| formula | symmetry | system | functional | result |
|---|---|---|---|---|
| YInF₆ | Amm2 | - | r²SCAN+rVV10 | m_h* along the heaviest direction 11.51 m_e; splitting between the top two valence bands at the VBM 0.51 eV; smallest vertical gap to the next band up among states near the conduction band edge 4.04 eV; minimum splitting between the top two valence bands near the VBM 0.05 eV; energy of the lowest opposite-spin conduction state above the conduction band minimum 0.00 eV; magnitude of the exchange splitting of the valence band edge 0.00 eV |
| Sc2Ru | I4/mcm | (211) surface | GGA-PBE | surface energy 1.36 J/m2 |